(001)Si/SiO2 structure (model no. 2), Si atom (bonded to 3 Si at 2.30 to 2.44 Å; 0.0 Å from the defect's centre; 1.4 Å into the Si from the interface) at a Si dangling bond (backed by three Si, a model of the Pb1 centre) (charge +1; 1.4 Å into the Si from the interface) in a stack
functional: HSE
remark: one small model of the interface
q_Si (IAO, ground state): 0.15 e

Si(110)/SiO2/HfO2 stack, Si atom (bonded to 4 Si at 2.35 to 2.38 Å; 2.6 Å into the Si from the Si/SiO2 interface at the channel's lower face) in a stack
functional: HSE
remark: one small model of the interface
q_Si (IAO, ground state): -0.06 e

SiO2 on 3C-SiC(001), Si atom (bonded to 4 C at 1.86 to 1.92 Å; 2.9 Å into the 3C-SiC from the interface) in a stack
functional: HSE
remark: one small model of the interface
q_Si (IAO, ground state): 1.05 e

SiO2/strained-Si0.75Ge0.25(110) (in-plane lattice constant of Si), Si atom (bonded to 3 Si at 2.37 to 2.40 Å and 1 Ge at 2.39 Å; 2.5 Å into the Si0.75Ge0.25 from the interface) in a stack
functional: HSE
remark: one small model of the interface
q_Si (IAO, ground state): -0.01 e